Calculated properties

FeCuCo2Mn2Ni2 (space group P4mm, No. 99) / PET-OMat-S (machine-learned potential) / energy of mixing from FeCoMnNi and CuCoMnNi in the P4mm structure -6.693 meV/atom